First-principles data

* 3C-SiC in F-43m, lanthanum substituting for carbon: r²SCAN with HSE06 band edges (remark: not converged with the cell's size; less sure for a partly filled d or f shell; may be too deep; a charge may not be stable; only probably shallow; this method missed its lab check) charge-state transition level (+1/0) referenced to the VBM 1.90 eV, charge-state transition level (+1/0) under the CBM 0.32 eV
* rock salt MgO, phosphorus substituting for oxygen, spin-polarized, total moment 2 μB at charge state +1 and 1 μB at charge state 0: HISS (remark: this method missed its lab check) charge-state transition level (+1/0) referenced to the VBM 2.70 eV, charge-state transition level (+1/0) under the CBM 5.11 eV
* ordered Hf<sub>0.5</sub>Zr<sub>0.5</sub>O<sub>2</sub> in Pc, manganese substituting for hafnium, spin-polarized, total moment 2 μB at charge state +1 and 3 μB at charge state 0: DFT (r2SCAN) (remark: the spin is unsure; may be a broken-symmetry spin state; this method missed its lab check) charge-state transition level (+1/0) referenced to the VBM 0.17 eV, charge-state transition level (+1/0) under the CBM 4.30 eV
* Ge on Sn's site beside a vacancy of S in free-standing monolayer 1T-SnS2: r²SCAN+rVV10 (remark: such values missed their lab check) charge-state transition level (+2/+1) referenced to the VBM 0.60 eV, charge-state transition level (+2/+1) under the CBM 1.35 eV, vacuum-aligned ε(+2/+1) -6.51 eV, charge-state transition level (+1/0) referenced to the VBM 1.03 eV, charge-state transition level (+1/0) under the CBM 0.93 eV, vacuum-aligned ε(+1/0) -6.09 eV
* 2H-WSe<sub>2</sub> in P6<sub>3</sub>/mmc, platinum substituting for tungsten: DD-RSH-CAM (remark: spin-orbit coupling matters here, and is left out; less sure for a partly filled d or f shell; a charge may not be stable) charge-state transition level (-1/-2) referenced to the VBM 1.40 eV, charge-state transition level (-1/-2) under the CBM 0.11 eV
* zinc blende Ge<sub>0.5</sub>Si<sub>0.5</sub> in F-43m, copper substituting for silicon: DD-RSH-CAM (remark: less sure for a partly filled d or f shell; a lower state may be missing; this method missed its lab check) charge-state transition level (0/-1) referenced to the VBM 0.37 eV, charge-state transition level (0/-1) under the CBM 0.64 eV
* vanadium on W's site in free-standing monolayer 2H-WS2: rev-vdW-DF2 (remark: such values missed their lab check) charge-state transition level (0/-1) referenced to the VBM 0.52 eV, charge-state transition level (0/-1) under the CBM 1.34 eV, vacuum-aligned ε(0/-1) -5.41 eV
* vanadium on Mo's site in free-standing monolayer 2H-MoTe2: dielectric-dependent range-separated hybrid r²SCAN (remark: such values missed their lab check) charge-state transition level (+1/0) referenced to the VBM 0.15 eV, charge-state transition level (+1/0) under the CBM 1.76 eV, vacuum-aligned ε(+1/0) -5.25 eV, charge-state transition level (0/-1) referenced to the VBM 0.79 eV, charge-state transition level (0/-1) under the CBM 1.11 eV, vacuum-aligned ε(0/-1) -4.61 eV
* Si2CN4 in Aea2, As on Si's site: hybrid DFT (HSE06) (remark: the host's gap may be too narrow; this method missed its lab check) charge-state transition level (+1/-1) referenced to the VBM 2.63 eV, charge-state transition level (+1/-1) under the CBM 3.18 eV
* Te-I, chromium interstitial: r²SCAN+rVV10 with HSE06 band edges (remark: an unsure finite-size correction; a lower state may be missing; spin-orbit coupling matters here, and is left out; less sure for a partly filled d or f shell; a charge may not be stable; this method missed its lab check) charge-state transition level (+2/+1) referenced to the VBM 0.17 eV, charge-state transition level (+2/+1) under the CBM 0.44 eV
* ordered InAs<sub>0.25</sub>P<sub>0.75</sub> in P-43m, aluminum interstitial, atomically ordered alloy: r²SCAN+rVV10 with HSE06 band edges (remark: a lower state may be missing) charge-state transition level (+2/+1) referenced to the VBM 1.03 eV, charge-state transition level (+2/+1) under the CBM 0.12 eV
* 3R-MoS<sub>2</sub>, arsenic substituting for sulfur, site 3a, first coordination shell 3 × Mo, average site–Mo distance 2.40 Å: DD-RSH-CAM + a hydrogenic model with r²SCAN's band mass (remark: this method missed its lab check) charge-state transition level (0/-1) referenced to the VBM 0.08 eV, charge-state transition level (0/-1) under the CBM 1.30 eV
* BN in F-43m, chromium interstitial: DD-RSH-CAM (remark: a lower state may be missing; less sure for a partly filled d or f shell; this method missed its lab check) charge-state transition level (0/-2) referenced to the VBM 6.21 eV, charge-state transition level (0/-2) under the CBM 0.33 eV
* wurtzite GaN in P63mc, interstitial O, in its lowest form at each charge: DFT (r2SCAN) (remark: not checked against measurements) charge-state transition level (0/-2) referenced to the VBM 2.15 eV, dε(0/-2)/dP, referenced to the VBM 0 meV/GPa, pressure derivative of the (0/-2) level depth below the conduction-band minimum 36 meV/GPa
* rutile SnO2 in P42/mnm, Ti on Sn's site: hybrid DFT (HSE06) (remark: less sure for a partly filled d or f shell; a charge may not be stable; the carriers may be the host's own; the host's gap may be too narrow; this method missed its lab check) charge-state transition level (+2/0) referenced to the VBM 0.21 eV, charge-state transition level (+2/0) under the CBM 2.65 eV
* alpha-quartz SiO<sub>2</sub> in P3<sub>2</sub>21, oxygen self-interstitial adjacent to the hydrogen interstitial, minimum-energy configuration at every charge state: HSEsol (remark: not checked against measurements) charge-state transition level (+1/0) referenced to the VBM 2.35 eV, dε(+1/0)/dP, referenced to the VBM 65 meV/GPa, pressure derivative of the (+1/0) level depth below the conduction-band minimum 39 meV/GPa
* monoclinic ZrO<sub>2</sub>, iridium substituting for zirconium: G₀W₀@r²SCAN + r²SCAN relaxation energies (remark: spin-orbit coupling matters here, and is left out; less sure for a partly filled d or f shell; the host's gap may be too narrow; not converged with the cell's size; not checked against measurements) charge-state transition level (0/-1) referenced to the VBM 2.70 eV, charge-state transition level (-1/-3) referenced to the VBM 4.38 eV
* InAl7N8 in Cm, La on In's site, an ordered alloy: r²SCAN with HSE06 band edges + a polaron self-interaction correction (remark: less sure for a partly filled d or f shell; the host's gap may be too narrow) charge-state transition level (+1/0) referenced to the VBM 1.05 eV, charge-state transition level (+1/0) under the CBM 3.48 eV
* an adatom of Pd on free-standing monolayer 1T-HfS2: r²SCAN+rVV10+SOC (remark: such values missed their lab check) charge-state transition level (+1/0) referenced to the VBM -0.05 eV, charge-state transition level (+1/0) under the CBM 1.61 eV, vacuum-aligned ε(+1/0) -6.69 eV
* rhombohedral GeTe, silicon substituting for tellurium: HSE06 + a hydrogenic model with r²SCAN's band mass (remark: spin-orbit coupling matters here, and is left out; this method missed its lab check) charge-state transition level (0/-1) referenced to the VBM 0.00 eV, charge-state transition level (0/-1) under the CBM 0.73 eV, charge-state transition level (-1/-2) referenced to the VBM 0.00 eV, charge-state transition level (-1/-2) under the CBM 0.73 eV
* sinoite (Si<sub>2</sub>ON<sub>2</sub>), lithium substituting for silicon: DD-RSH-CAM (remark: the host's gap may be too wide) charge-state transition level (+3/0) referenced to the VBM 1.81 eV, charge-state transition level (+3/0) under the CBM 6.30 eV, charge-state transition level (0/-1) referenced to the VBM 2.79 eV, charge-state transition level (0/-1) under the CBM 5.32 eV, charge-state transition level (-1/-2) referenced to the VBM 3.48 eV, charge-state transition level (-1/-2) under the CBM 4.62 eV
* interstitial Cu atom in sp²-bonded a-BN, lowest-energy site per supercell, averaged over supercells: HSE06 on r²SCAN geometries (remark: not checked against measurements; the glass is a bond-switching model; the guest binds to a flaw of the glass in some cells; a charge between them is left out, as it didn't stay on the guest) charge-state transition level (+1/-1) referenced to the VBM 2.30 eV
* N-for-S substitution in suspended single-layer penta-PdS<sub>2</sub>: rev-vdW-DF2 (remark: such values missed their lab check) charge-state transition level (+1/0) referenced to the VBM -0.09 eV, charge-state transition level (+1/0) under the CBM 1.39 eV, vacuum-aligned ε(+1/0) -5.87 eV, charge-state transition level (0/-1) referenced to the VBM 1.41 eV, charge-state transition level (0/-1) under the CBM -0.11 eV, vacuum-aligned ε(0/-1) -4.37 eV
* monoclinic HfO<sub>2</sub>, palladium substituting for hafnium, spin-polarized, total moment 1 μB at charge state -1 and 0 μB at charge state -2, not the lowest-energy structure but a metastable one at charge state -2: hybrid DFT (HSE06) (remark: a lower electronic state was found) charge-state transition level (-1/-2) referenced to the VBM 3.35 eV, charge-state transition level (-1/-2) under the CBM 2.37 eV